First-principles data

Compound & Space group & Method & Result \\
\hline
orthorhombic MoPt$_2$Ge$_3$ & Pmc2$_1$ & r²SCAN & interband ε2 (0.5 eV) 19; interband ε2 (0.75 eV) 13; interband ε2 (1 eV) 13; interband ε2 (1.25 eV) 17; interband ε2 (1.5 eV) 21; interband ε2 (2 eV) 20 \\
tetragonal SrMgPd & P4/nmm & r²SCAN & interband ε2 (3 eV) 6.8; interband ε2 (5 eV) 2.6 \\
monoclinic YScAg$_6$ & C2/m & r²SCAN & interband ε2 (3 eV) 9.7; interband ε2 (5 eV) 7.2 \\
orthorhombic Sr$_3$Au$_2$Al$_3$ & Cmcm & r²SCAN & interband ε2 (3 eV) 8.7; interband ε2 (5 eV) 3.4 \\
orthorhombic ScMg$_2$In & Amm2 & r²SCAN & interband ε2 (3 eV) 14; interband ε2 (5 eV) 5.5 \\
tetragonal WRh$_4$Zn$_3$ & P4/mmm & r²SCAN & interband ε2 (3 eV) 28; interband ε2 (5 eV) 7.4 \\
Sr2CaAu2 & P4/mbm & r²SCAN & interband ε2 (0.5 eV) 55; interband ε2 (0.75 eV) 52; interband ε2 (1 eV) 41; interband ε2 (1.25 eV) 29; interband ε2 (1.5 eV) 17; interband ε2 (2 eV) 9.1 \\
cubic Laves phase ZrIr$_2$ & - & r²SCAN & interband ε2 (0.5 eV) 36; interband ε2 (0.75 eV) 56; interband ε2 (1 eV) 35; interband ε2 (1.25 eV) 40; interband ε2 (1.5 eV) 48; interband ε2 (2 eV) 43 \\